Relaxed structures from a DFT study of a neutral Bi atom on Si's site in H-covered Si(001)-2×1, strained by −1.5% in its plane

They can include metastable forms and reference structures, such as a clean host or a free molecule. Learned potentials proposed many of the starting structures, and made any amorphous part.

A slab (BiH48Si223), relaxed in r2SCAN+rVV10 with the first 64 atoms held:
272
Lattice="15.1441 0 0 0 15.1441 0 0 0 32.5" pbc="T T F"
H 1.122 1.893 6
H 2.664 1.893 6
H 4.908 1.893 6
H 6.45 1.893 6
H 8.694 1.893 6
H 10.236 1.893 6
H 12.48 1.893 6
H 14.022 1.893 6
H 1.122 5.679 6
H 2.664 5.679 6
H 4.908 5.679 6
H 6.45 5.679 6
H 8.694 5.679 6
H 10.236 5.679 6
H 12.48 5.679 6
H 14.022 5.679 6
H 1.122 9.465 6
H 2.664 9.465 6
H 4.908 9.465 6
H 6.45 9.465 6
H 8.694 9.465 6
H 10.236 9.465 6
H 12.48 9.465 6
H 14.022 9.465 6
H 1.122 13.251 6
H 2.664 13.251 6
H 4.908 13.251 6
H 6.45 13.251 6
H 8.694 13.251 6
H 10.236 13.251 6
H 12.48 13.251 6
H 14.022 13.251 6
Si 0 1.893 6.98
Si 3.786 1.893 6.98
Si 7.572 1.893 6.98
Si 11.358 1.893 6.98
Si 0 5.679 6.98
Si 3.786 5.679 6.98
Si 7.572 5.679 6.98
Si 11.358 5.679 6.98
Si 0 9.465 6.98
Si 3.786 9.465 6.98
Si 7.572 9.465 6.98
Si 11.358 9.465 6.98
Si 0 13.251 6.98
Si 3.786 13.251 6.98
Si 7.572 13.251 6.98
Si 11.358 13.251 6.98
Si 0 0 8.354
Si 3.786 0 8.354
Si 7.572 0 8.354
Si 11.358 0 8.354
Si 0 3.786 8.354
Si 3.786 3.786 8.354
Si 7.572 3.786 8.354
Si 11.358 3.786 8.354
Si 0 7.572 8.354
Si 3.786 7.572 8.354
Si 7.572 7.572 8.354
Si 11.358 7.572 8.354
Si 0 11.358 8.354
Si 3.786 11.358 8.354
Si 7.572 11.358 8.354
Si 11.358 11.358 8.354
Si 1.892 3.786 9.723
Si 5.679 3.785 9.729
Si 9.465 3.784 9.724
Si 13.252 3.785 9.729
Si 1.892 7.573 9.723
Si 5.679 7.574 9.729
Si 9.465 7.574 9.723
Si 13.252 7.573 9.729
Si 1.891 11.363 9.721
Si 5.679 11.361 9.73
Si 9.464 11.36 9.724
Si 13.253 11.363 9.727
Si 1.891 15.14 9.721
Si 5.68 15.142 9.73
Si 9.465 15.142 9.724
Si 13.253 15.139 9.727
Si 1.886 1.887 11.088
Si 5.679 1.891 11.105
Si 9.466 1.891 11.095
Si 13.26 1.887 11.099
Si 1.89 5.679 11.095
Si 5.676 5.679 11.104
Si 9.468 5.679 11.093
Si 13.254 5.679 11.106
Si 1.885 9.472 11.088
Si 5.677 9.468 11.106
Si 9.465 9.468 11.095
Si 13.258 9.471 11.099
Si 1.893 13.252 11.1
Si 5.679 13.252 11.11
Si 9.465 13.251 11.1
Si 13.251 13.251 11.111
Si 0.008 1.891 12.478
Si 3.77 1.878 12.461
Si 7.579 1.889 12.476
Si 11.363 1.877 12.461
Si 0.007 5.68 12.481
Si 3.777 5.679 12.474
Si 7.578 5.68 12.469
Si 11.354 5.679 12.474
Si 0.006 9.469 12.478
Si 3.768 9.481 12.462
Si 7.577 9.471 12.476
Si 11.361 9.48 12.461
Si 0.007 13.252 12.48
Si 3.779 13.252 12.481
Si 7.578 13.252 12.481
Si 11.351 13.25 12.48
Si 3.753 3.769 13.828
Si 7.583 3.788 13.845
Si 11.372 3.768 13.827
Si 3.751 7.589 13.828
Si 7.581 7.571 13.845
Si 11.37 7.589 13.827
Si 0.011 0 13.857
Si 3.773 0 13.857
Si 7.582 0.001 13.859
Si 0.013 3.785 13.854
Si 0.011 7.576 13.854
Si 0.011 11.36 13.857
Si 3.772 11.36 13.857
Si 7.581 11.359 13.859
Si 11.349 11.358 13.857
Si 11.35 15.142 13.856
Si 5.678 -0.001 15.213
Si 5.658 3.745 15.168
Si 9.488 3.742 15.209
Si 13.255 3.781 15.211
Si 5.656 7.616 15.167
Si 9.487 7.614 15.21
Si 13.253 7.577 15.211
Si 5.676 11.362 15.212
Si 13.252 11.36 15.212
Si 13.253 15.142 15.212
Si 1.892 -0.001 15.257
Si 1.892 3.784 15.256
Si 1.89 7.578 15.256
Si 1.891 11.362 15.257
Si 9.464 11.36 15.255
Si 9.466 15.141 15.254
Si 5.462 5.681 16.425
Si 9.68 5.677 16.481
Si 1.89 1.892 16.643
Si 5.668 1.888 16.587
Si 9.472 1.887 16.645
Si 13.255 1.89 16.58
Si 1.87 5.68 16.639
Si 13.277 5.679 16.574
Si 1.888 9.469 16.643
Si 5.667 9.471 16.587
Si 9.471 9.471 16.646
Si 13.254 9.468 16.58
Si 1.892 13.253 16.646
Si 5.676 13.253 16.585
Si 9.466 13.25 16.644
Si 13.252 13.251 16.583
Si 7.539 1.841 17.982
Si 3.81 1.889 17.994
Si 11.396 1.886 17.988
Si 15.112 1.89 17.992
Si 3.768 5.683 18.008
Bi 7.54 5.678 17.993
Si 11.443 5.68 18.002
Si 15.112 5.678 18.001
Si 3.809 9.476 17.994
Si 7.537 9.515 17.983
Si 11.395 9.475 17.988
Si 15.11 9.467 17.992
Si 7.54 13.25 17.989
Si 3.816 13.254 17.993
Si 11.391 13.253 17.989
Si 15.111 13.251 17.992
Si 3.831 0 19.375
Si 15.096 -0.001 19.37
Si 3.829 3.779 19.371
Si 11.41 3.777 19.365
Si 15.098 3.781 19.371
Si 3.828 7.587 19.373
Si 11.41 7.585 19.364
Si 15.095 7.576 19.37
Si 3.829 11.366 19.375
Si 7.522 11.38 19.382
Si 11.404 11.363 19.369
Si 15.095 11.358 19.37
Si 7.523 15.12 19.382
Si 11.405 15.142 19.369
Si 7.524 3.57 19.534
Si 7.522 7.786 19.535
Si 1.89 0.001 20.655
Si 9.469 -0.001 20.656
Si 1.891 3.785 20.658
Si 9.507 3.763 20.7
Si 1.889 7.578 20.658
Si 9.505 7.596 20.7
Si 1.889 11.361 20.655
Si 9.468 11.359 20.657
Si 5.672 -0.001 20.847
Si 13.25 0 20.836
Si 13.251 3.783 20.839
Si 13.25 7.575 20.838
Si 5.671 11.363 20.848
Si 13.248 11.359 20.836
Si 5.635 3.763 20.893
Si 5.633 7.6 20.895
Si 1.896 1.891 22.002
Si 9.487 1.869 22.032
Si 1.891 5.681 21.995
Si 9.459 5.679 22.007
Si 1.893 9.472 22.002
Si 9.488 9.489 22.032
Si 1.887 13.253 21.999
Si 9.464 13.251 21.999
Si 13.248 5.679 22.242
Si 13.248 9.469 22.25
Si 13.244 13.252 22.243
Si 5.661 1.87 22.29
Si 13.25 1.89 22.25
Si 5.676 5.681 22.27
Si 5.66 9.493 22.292
Si 5.67 13.253 22.261
Si 0.1 1.895 23.503
Si 3.666 1.881 23.536
Si 7.677 1.89 23.518
Si 11.273 1.878 23.537
Si 0.097 5.682 23.5
Si 3.672 5.68 23.513
Si 7.675 5.681 23.519
Si 11.258 5.677 23.506
Si 0.098 9.47 23.503
Si 3.664 9.479 23.535
Si 7.678 9.473 23.518
Si 11.274 9.477 23.539
Si 0.09 13.255 23.499
Si 3.67 13.251 23.514
Si 7.674 13.253 23.508
Si 11.254 13.25 23.505
Si 0.671 -0.001 24.75
Si 0.682 3.79 24.746
Si 0.68 7.575 24.746
Si 3.08 3.788 24.759
Si 8.27 3.785 24.757
Si 10.67 3.785 24.755
Si 3.079 7.573 24.758
Si 8.27 7.577 24.756
Si 10.67 7.57 24.755
Si 0.669 11.366 24.751
Si 3.065 11.37 24.769
Si 8.27 11.366 24.761
Si 10.671 11.37 24.77
Si 3.067 15.133 24.769
Si 8.27 15.14 24.76
Si 10.67 15.13 24.769
H 0.097 0.002 26.128
H 0.115 3.793 26.127
H 3.635 3.797 26.145
H 7.71 3.792 26.14
H 11.226 3.8 26.14
H 0.114 7.573 26.127
H 3.634 7.563 26.144
H 7.711 7.573 26.14
H 11.225 7.551 26.14
H 0.094 11.367 26.128
H 7.705 11.373 26.142
H 7.704 15.136 26.142
H 3.622 11.375 26.154
H 11.227 11.395 26.155
H 3.623 15.124 26.154
H 11.226 15.104 26.154

A slab (BiH48Si223), relaxed in r2SCAN+rVV10 with the first 64 atoms held:
272
Lattice="15.1441 0 0 0 15.1441 0 0 0 32.5" pbc="T T F"
H 1.122 1.893 6
H 2.664 1.893 6
H 4.908 1.893 6
H 6.45 1.893 6
H 8.694 1.893 6
H 10.236 1.893 6
H 12.48 1.893 6
H 14.022 1.893 6
H 1.122 5.679 6
H 2.664 5.679 6
H 4.908 5.679 6
H 6.45 5.679 6
H 8.694 5.679 6
H 10.236 5.679 6
H 12.48 5.679 6
H 14.022 5.679 6
H 1.122 9.465 6
H 2.664 9.465 6
H 4.908 9.465 6
H 6.45 9.465 6
H 8.694 9.465 6
H 10.236 9.465 6
H 12.48 9.465 6
H 14.022 9.465 6
H 1.122 13.251 6
H 2.664 13.251 6
H 4.908 13.251 6
H 6.45 13.251 6
H 8.694 13.251 6
H 10.236 13.251 6
H 12.48 13.251 6
H 14.022 13.251 6
Si 0 1.893 6.98
Si 3.786 1.893 6.98
Si 7.572 1.893 6.98
Si 11.358 1.893 6.98
Si 0 5.679 6.98
Si 3.786 5.679 6.98
Si 7.572 5.679 6.98
Si 11.358 5.679 6.98
Si 0 9.465 6.98
Si 3.786 9.465 6.98
Si 7.572 9.465 6.98
Si 11.358 9.465 6.98
Si 0 13.251 6.98
Si 3.786 13.251 6.98
Si 7.572 13.251 6.98
Si 11.358 13.251 6.98
Si 0 0 8.354
Si 3.786 0 8.354
Si 7.572 0 8.354
Si 11.358 0 8.354
Si 0 3.786 8.354
Si 3.786 3.786 8.354
Si 7.572 3.786 8.354
Si 11.358 3.786 8.354
Si 0 7.572 8.354
Si 3.786 7.572 8.354
Si 7.572 7.572 8.354
Si 11.358 7.572 8.354
Si 0 11.358 8.354
Si 3.786 11.358 8.354
Si 7.572 11.358 8.354
Si 11.358 11.358 8.354
Si 1.893 0 9.726
Si 5.678 0.001 9.731
Si 9.466 -0.001 9.726
Si 13.251 0 9.731
Si 1.893 3.785 9.728
Si 5.671 3.766 9.719
Si 9.473 3.765 9.713
Si 13.251 3.784 9.734
Si 1.894 7.573 9.729
Si 5.681 7.573 9.728
Si 9.463 7.571 9.723
Si 13.251 7.571 9.735
Si 1.893 11.36 9.727
Si 5.671 11.38 9.718
Si 9.473 11.378 9.713
Si 13.251 11.358 9.734
Si 1.892 1.892 11.102
Si 5.677 1.888 11.118
Si 9.469 1.887 11.108
Si 13.254 1.891 11.113
Si 1.89 5.679 11.103
Si 5.64 5.661 11.08
Si 9.506 5.659 11.068
Si 13.255 5.677 11.114
Si 1.889 9.467 11.102
Si 5.637 9.485 11.078
Si 9.504 9.484 11.069
Si 13.253 9.465 11.115
Si 1.891 13.253 11.102
Si 5.676 13.258 11.118
Si 9.468 13.256 11.107
Si 13.253 13.252 11.113
Si 7.58 5.471 12.34
Si 7.575 9.675 12.34
Si 0.007 1.892 12.487
Si 3.776 1.889 12.486
Si 7.579 1.869 12.486
Si 11.357 1.888 12.487
Si 0.008 5.678 12.49
Si 3.771 5.67 12.493
Si 11.359 5.669 12.494
Si 0.005 9.467 12.49
Si 3.771 9.475 12.493
Si 11.359 9.472 12.495
Si 0.007 13.252 12.487
Si 3.775 13.256 12.487
Si 7.578 13.276 12.486
Si 11.355 13.254 12.487
Si 0.011 0 13.865
Si 3.773 0 13.868
Si 7.583 0 13.879
Si 11.351 -0.001 13.868
Si 7.585 3.735 13.883
Si 0.012 3.784 13.864
Si 3.768 3.778 13.867
Si 11.356 3.777 13.868
Si 0.012 7.572 13.862
Si 3.722 7.573 13.857
Bi 7.588 7.573 13.885
Si 11.4 7.57 13.86
Si 0.011 11.361 13.864
Si 3.767 11.367 13.867
Si 7.583 11.41 13.883
Si 11.355 11.365 13.868
Si 5.675 0.001 15.226
Si 13.254 -0.001 15.223
Si 5.669 3.78 15.222
Si 13.258 3.782 15.226
Si 13.277 7.572 15.235
Si 5.668 11.365 15.223
Si 13.256 11.36 15.226
Si 1.891 0 15.267
Si 1.889 3.784 15.27
Si 9.477 3.78 15.269
Si 1.869 7.572 15.279
Si 1.888 11.362 15.27
Si 9.477 11.363 15.268
Si 9.471 15.142 15.27
Si 5.461 7.575 15.391
Si 9.69 7.568 15.442
Si 5.678 1.892 16.598
Si 13.255 1.89 16.594
Si 5.657 5.636 16.642
Si 13.257 5.673 16.597
Si 5.656 9.511 16.644
Si 13.255 9.47 16.597
Si 5.676 13.254 16.598
Si 13.253 13.253 16.594
Si 1.892 1.891 16.656
Si 9.47 1.889 16.66
Si 9.493 5.632 16.71
Si 1.892 5.674 16.659
Si 1.89 9.471 16.659
Si 9.492 9.508 16.708
Si 1.891 13.254 16.656
Si 9.468 13.252 16.66
Si 3.815 1.894 18.005
Si 7.541 1.892 18
Si 11.397 1.891 18.005
Si 15.113 1.891 18.004
Si 3.796 5.661 18.035
Si 7.542 5.678 18.016
Si 11.42 5.66 18.036
Si 15.114 5.674 18.008
Si 3.794 9.485 18.036
Si 7.541 9.463 18.015
Si 11.418 9.485 18.036
Si 15.112 9.468 18.008
Si 7.54 13.25 18
Si 3.814 13.254 18.005
Si 11.395 13.252 18.005
Si 15.112 13.251 18.004
Si 3.832 0.002 19.381
Si 7.526 -0.001 19.378
Si 11.409 0 19.382
Si 15.097 -0.001 19.381
Si 3.823 3.77 19.403
Si 7.528 3.779 19.385
Si 11.422 3.769 19.403
Si 15.098 3.78 19.384
Si 3.832 7.573 19.387
Si 7.526 7.571 19.39
Si 11.412 7.573 19.388
Si 15.098 7.571 19.38
Si 3.821 11.376 19.402
Si 7.525 11.362 19.385
Si 11.419 11.376 19.404
Si 15.097 11.362 19.384
Si 1.892 0 20.664
Si 9.466 -0.001 20.659
Si 1.885 3.778 20.678
Si 9.469 3.782 20.665
Si 1.891 7.572 20.666
Si 9.47 7.572 20.665
Si 1.883 11.367 20.678
Si 9.467 11.361 20.665
Si 5.68 0 20.846
Si 13.254 -0.001 20.852
Si 5.681 3.783 20.853
Si 13.263 3.777 20.865
Si 5.678 7.572 20.853
Si 13.257 7.572 20.854
Si 5.679 11.361 20.853
Si 13.262 11.366 20.865
Si 1.888 1.886 22.015
Si 9.467 1.889 22.005
Si 1.892 5.679 22.007
Si 9.468 5.677 22.004
Si 1.892 9.466 22.007
Si 9.467 9.466 22.004
Si 1.888 13.259 22.016
Si 9.465 13.254 22.005
Si 5.681 1.89 22.259
Si 13.258 1.885 22.27
Si 5.681 5.677 22.259
Si 13.256 5.678 22.263
Si 5.68 9.466 22.258
Si 13.256 9.465 22.263
Si 5.68 13.254 22.259
Si 13.258 13.258 22.27
Si 0.105 1.887 23.53
Si 3.685 1.89 23.514
Si 7.677 1.891 23.512
Si 11.256 1.889 23.513
Si 0.106 5.68 23.518
Si 3.684 5.678 23.511
Si 7.677 5.679 23.51
Si 11.257 5.677 23.512
Si 0.106 9.465 23.518
Si 3.684 9.464 23.511
Si 7.676 9.466 23.51
Si 11.257 9.464 23.511
Si 0.105 13.259 23.53
Si 3.685 13.253 23.514
Si 7.676 13.254 23.512
Si 11.255 13.251 23.512
Si 0.703 0.001 24.778
Si 3.102 -0.001 24.763
Si 8.266 0 24.758
Si 0.697 3.787 24.761
Si 3.097 3.785 24.755
Si 8.267 3.786 24.753
Si 10.666 3.784 24.754
Si 0.698 7.573 24.761
Si 3.097 7.571 24.755
Si 8.266 7.572 24.752
Si 10.665 7.571 24.753
Si 0.698 11.359 24.76
Si 3.097 11.358 24.755
Si 8.266 11.359 24.753
Si 10.665 11.357 24.754
Si 10.665 15.142 24.758
H 3.671 -0.001 26.143
H 7.704 0.002 26.141
H 0.141 3.792 26.146
H 3.66 3.786 26.138
H 7.706 3.788 26.136
H 11.226 3.784 26.138
H 0.141 7.573 26.145
H 3.662 7.57 26.137
H 7.705 7.573 26.135
H 11.225 7.571 26.137
H 0.142 11.355 26.146
H 3.66 11.356 26.138
H 7.705 11.359 26.136
H 11.225 11.356 26.137
H 11.227 15.141 26.141
H 0.148 0.002 26.163

A slab (BiH47Si223), relaxed in r2SCAN+rVV10 with the first 64 atoms held:
271
Lattice="15.1441 0 0 0 15.1441 0 0 0 32.5" pbc="T T F"
H 1.122 1.893 6
H 2.664 1.893 6
H 4.908 1.893 6
H 6.45 1.893 6
H 8.694 1.893 6
H 10.236 1.893 6
H 12.48 1.893 6
H 14.022 1.893 6
H 1.122 5.679 6
H 2.664 5.679 6
H 4.908 5.679 6
H 6.45 5.679 6
H 8.694 5.679 6
H 10.236 5.679 6
H 12.48 5.679 6
H 14.022 5.679 6
H 1.122 9.465 6
H 2.664 9.465 6
H 4.908 9.465 6
H 6.45 9.465 6
H 8.694 9.465 6
H 10.236 9.465 6
H 12.48 9.465 6
H 14.022 9.465 6
H 1.122 13.251 6
H 2.664 13.251 6
H 4.908 13.251 6
H 6.45 13.251 6
H 8.694 13.251 6
H 10.236 13.251 6
H 12.48 13.251 6
H 14.022 13.251 6
Si 0 1.893 6.98
Si 3.786 1.893 6.98
Si 7.572 1.893 6.98
Si 11.358 1.893 6.98
Si 0 5.679 6.98
Si 3.786 5.679 6.98
Si 7.572 5.679 6.98
Si 11.358 5.679 6.98
Si 0 9.465 6.98
Si 3.786 9.465 6.98
Si 7.572 9.465 6.98
Si 11.358 9.465 6.98
Si 0 13.251 6.98
Si 3.786 13.251 6.98
Si 7.572 13.251 6.98
Si 11.358 13.251 6.98
Si 0 0 8.354
Si 3.786 0 8.354
Si 7.572 0 8.354
Si 11.358 0 8.354
Si 0 3.786 8.354
Si 3.786 3.786 8.354
Si 7.572 3.786 8.354
Si 11.358 3.786 8.354
Si 0 7.572 8.354
Si 3.786 7.572 8.354
Si 7.572 7.572 8.354
Si 11.358 7.572 8.354
Si 0 11.358 8.354
Si 3.786 11.358 8.354
Si 7.572 11.358 8.354
Si 11.358 11.358 8.354
Si 1.893 0 9.723
Si 5.679 0 9.729
Si 9.465 0 9.723
Si 13.251 0 9.729
Si 1.893 3.786 9.723
Si 5.679 3.786 9.729
Si 9.465 3.786 9.723
Si 13.251 3.786 9.729
Si 1.893 7.572 9.723
Si 5.679 7.572 9.729
Si 9.465 7.572 9.723
Si 13.251 7.572 9.729
Si 1.893 11.358 9.723
Si 5.679 11.358 9.729
Si 9.465 11.358 9.723
Si 13.251 11.358 9.729
Si 1.893 1.893 11.094
Si 5.679 1.893 11.105
Si 9.465 1.893 11.094
Si 13.251 1.893 11.105
Si 1.893 5.679 11.093
Si 5.679 5.679 11.105
Si 9.465 5.679 11.093
Si 13.251 5.679 11.105
Si 1.893 9.465 11.093
Si 5.679 9.465 11.105
Si 9.465 9.465 11.093
Si 13.251 9.465 11.105
Si 1.893 13.251 11.094
Si 5.679 13.251 11.105
Si 9.465 13.251 11.094
Si 13.251 13.251 11.105
Si 0.007 1.893 12.473
Si 3.779 1.893 12.474
Si 7.579 1.893 12.474
Si 11.351 1.893 12.474
Si 0.007 5.679 12.473
Si 3.779 5.679 12.473
Si 7.579 5.679 12.473
Si 11.351 5.679 12.473
Si 0.007 9.464 12.473
Si 3.779 9.465 12.473
Si 7.579 9.465 12.473
Si 11.351 9.465 12.473
Si 0.007 13.251 12.473
Si 3.779 13.251 12.474
Si 7.579 13.251 12.474
Si 11.351 13.251 12.474
Si 0.01 0 13.847
Si 3.776 0 13.848
Si 7.584 0 13.848
Si 11.347 0 13.848
Si 0.011 3.786 13.847
Si 3.775 3.787 13.848
Si 7.583 3.786 13.848
Si 11.347 3.787 13.848
Si 0.011 7.572 13.847
Si 3.775 7.572 13.848
Si 7.583 7.572 13.848
Si 11.347 7.572 13.848
Si 0.011 11.357 13.847
Si 3.775 11.358 13.848
Si 7.583 11.357 13.848
Si 11.347 11.358 13.848
Si 1.893 0 15.242
Si 5.68 0 15.201
Si 9.465 0 15.245
Si 13.251 0 15.2
Si 1.893 3.787 15.244
Si 5.679 3.787 15.199
Si 9.465 3.787 15.245
Si 13.251 3.787 15.199
Si 1.893 7.572 15.244
Si 5.679 7.572 15.2
Si 9.465 7.572 15.245
Si 13.251 7.572 15.199
Si 1.893 11.357 15.244
Si 5.679 11.358 15.199
Si 9.465 11.357 15.245
Si 13.251 11.357 15.199
Si 1.892 1.893 16.625
Si 5.68 1.894 16.566
Si 9.465 1.893 16.628
Si 13.251 1.894 16.564
Si 1.893 5.68 16.628
Si 5.679 5.679 16.565
Si 9.465 5.68 16.629
Si 13.251 5.679 16.565
Si 1.893 9.464 16.628
Si 5.679 9.465 16.566
Si 9.465 9.465 16.629
Si 13.251 9.465 16.565
Si 5.68 13.25 16.565
Si 13.251 13.25 16.564
Si 1.892 13.251 16.625
Si 9.465 13.251 16.628
Si 3.818 1.894 17.967
Si 7.541 1.896 17.972
Si 11.391 1.895 17.97
Si 15.112 1.893 17.969
Si 3.819 5.68 17.971
Si 7.539 5.68 17.972
Si 11.391 5.679 17.972
Si 15.111 5.68 17.971
Si 3.819 9.464 17.971
Si 7.539 9.465 17.972
Si 11.391 9.465 17.972
Si 15.111 9.465 17.971
Si 7.541 13.249 17.972
Si 11.391 13.249 17.971
Si 3.818 13.25 17.967
Si 15.112 13.252 17.969
Si 3.831 0 19.34
Si 7.524 0 19.343
Si 11.408 0 19.341
Si 15.096 0 19.344
Si 3.833 3.785 19.343
Si 7.528 3.788 19.349
Si 11.404 3.787 19.348
Si 15.097 3.785 19.343
Si 3.834 7.572 19.347
Si 7.523 7.572 19.347
Si 11.406 7.572 19.346
Si 15.095 7.572 19.347
Si 3.833 11.359 19.343
Si 7.528 11.356 19.349
Si 11.404 11.357 19.348
Si 15.097 11.359 19.343
Si 1.892 0 20.622
Si 9.468 0 20.617
Si 1.893 3.786 20.623
Si 9.466 3.795 20.635
Si 1.892 7.572 20.625
Si 9.465 7.572 20.623
Si 9.466 11.349 20.635
Si 1.893 11.358 20.623
Si 5.675 0 20.805
Si 13.251 0 20.81
Si 5.678 3.785 20.809
Si 13.253 3.784 20.809
Si 5.678 7.572 20.816
Si 13.249 7.572 20.815
Si 5.678 11.359 20.809
Si 13.252 11.36 20.809
Si 1.892 1.893 21.963
Si 9.466 1.89 21.959
Si 1.892 5.679 21.964
Si 9.467 5.693 21.978
Si 1.892 9.466 21.964
Si 9.467 9.451 21.978
Si 1.892 13.251 21.963
Si 9.467 13.254 21.959
Si 5.676 1.89 22.214
Si 13.251 1.893 22.219
Si 5.676 5.676 22.221
Si 13.25 5.674 22.218
Si 5.676 9.469 22.221
Si 13.25 9.47 22.218
Si 5.676 13.255 22.214
Si 13.25 13.251 22.219
Si 0.103 1.893 23.47
Si 3.682 1.892 23.47
Si 7.674 1.875 23.46
Si 11.254 1.892 23.469
Si 0.102 5.678 23.472
Si 3.681 5.678 23.473
Si 7.673 5.653 23.463
Si 11.257 5.676 23.478
Si 0.102 9.466 23.472
Si 3.681 9.466 23.473
Si 7.673 9.491 23.463
Si 11.257 9.469 23.478
Si 0.102 13.251 23.47
Si 3.682 13.252 23.47
Si 7.674 13.269 23.46
Si 11.254 13.252 23.469
Si 0.693 0 24.713
Si 3.091 0 24.713
Si 8.266 0 24.713
Si 10.664 0 24.714
Si 0.693 3.785 24.714
Si 3.092 3.784 24.714
Si 8.255 3.762 24.695
Si 10.654 3.78 24.713
Si 0.691 7.572 24.714
Si 3.091 7.572 24.714
Si 10.78 7.572 24.748
Si 0.693 11.359 24.714
Si 3.092 11.36 24.714
Si 8.254 11.382 24.695
Si 10.654 11.364 24.714
Bi 8.086 7.572 25.28
H 0.132 0 26.097
H 3.652 0 26.096
H 7.7 0 26.094
H 11.226 0 26.097
H 0.133 3.784 26.098
H 3.652 3.784 26.098
H 7.688 3.776 26.077
H 11.208 3.777 26.1
H 0.132 7.572 26.098
H 3.651 7.572 26.098
H 11.486 7.572 26.065
H 0.133 11.36 26.098
H 3.652 11.361 26.098
H 7.688 11.369 26.078
H 11.208 11.368 26.1
